First-principles data

compound  symmetry  method  E_vac − EF [eV]
monoclinic Sc2NiAs(1 1 1) surface  P21/m  r2SCAN+rVV10  3.7
orthorhombic HfTaC(1 0 1) surface  Pnma  r²SCAN  4.0